With MS1, we obtain for SiGeS$_4$ (I$\bar{4}$) (-3% biaxial strain in the (100) plane) a hole mass (harmonic mean over directions) of 1.162 m_e.
Calculations on Mg$_2$CaP$_2$ (I4/mmm) with TASK yield an electron effective mass of 0.29 m_e.
Calculations on Mo2W2PdPt7 (Pmm2) (+0.75% biaxial strain in the (001) plane) with r2SCAN yield a longest distance from Pt to its first shell of neighbours of 2.833 Å and a strain normal to the (001) plane of -0.502 %.
With AM05, we obtain for GaAuNb (P$\bar{6}$m2) a formation energy of -0.22 eV/atom.